First-principles data

According to DFT-r2SCAN, Ca2Pt7InAs3 (I-4m2) has a shear modulus of 40 GPa and a Young's modulus of 110 GPa.

According to DFT-r2SCAN, hexagonal Ba3ZnAl4 (P63mc) has a net magnetic moment of 0.00 μB per atom.

At the revTPSS level, cubic Mo3Ni3C (Fd-3m) shows a net magnetic moment of 0.00 μB per atom.

At the DFT-HSE06 level, tetragonal TlSn2Br5 (I4/mcm) shows a computed least direct gap of 3.20 eV.

At the DFT-HSE06 level, KAsO3 (P-1) shows a computed least direct gap of 5.37 eV.

According to DFT-r2SCAN, tetragonal Ba3Nb2O7 (I4/mmm) has a bulk modulus of 142 GPa.

According to DFT-r2SCAN, rhombohedral CaZrO3 (R3c) has a density of 4.49 g/cm³, an energy above competing phases of 12 meV/atom and a cohesive energy of 6.84 eV/atom. As measured, CaZrO3 (perovskite type, Pnma) has a density of 4.621 g/cm³ (X-ray cell volume).

According to PBEsol+DMFT at 600 K, Mn4Ta2O9 (P-3c1) (double counting: following, kelvin: 600) has a magnetic ions' share of the states at the poorer edge of the gap by DMFT, taken as 0 if there is no gap or a wide band sets it of 5 %.

According to DFT-r2SCAN, a (112)-oriented triclinic V4O7 surface (P-1) has an ionization potential of 5.19 eV.

At the DFT-r2SCAN level, a (0001)-oriented trigonal NaRhTe2 surface (P-3m1) shows an adsorption energy of whole H2O in r2SCAN of -0.75 eV.

At the DFT-HSE06 level, Ca2InTaO6 (P21/c) shows a complexity factor of the electrons in HSE06 of 1.1, an electron mass in HSE06, in the lightest direction of 0.69 mₑ, an electron mass in HSE06, in the heaviest direction of 1.07 mₑ, a least vertical distance from the electrons' band to the next, near its edge, in HSE06 of 0.09 eV, an assured complexity factor of the electrons in HSE06 of 1 and an assured density-of-states mass of the electrons in HSE06 of 0.79 mₑ.

At the G₀W₀@r²SCAN level, rhombohedral TlGe3SbTe5 (R3m) shows a computed excess of the least direct gap over the band gap by G0W0, before the exciton of 0.12 eV.

According to DFT-HSE06, Ag2CdGeTe2S2 (C2) has a formation energy of -0.33 eV per atom.

According to r²SCAN+rVV10, the (010) surface of MgZn2Te3 (Imm2) has a surface energy of 0.44 J/m².

At the DFT-r2SCAN level, tetragonal Ba3NiO5 (I4/mcm) shows a formation energy of -2.24 eV per atom.

At the DFT-r2SCAN level, orthorhombic GdRu2Si (Cmcm) shows a volume of 16.7 Å³ per atom.